rSCAN predicts that L12 Cu<sub>3</sub>Al (remark: doubtful: it includes the strain energy of another functional's geometry) has a ΔE relative to Fm-3m of -8.00 meV/atom.
PET-OMAD-S (machine-learned potential) gives Al1 Hf1 Pd2 [I4/mmm] a ΔE relative to Fm-3m of -0.20 meV/atom.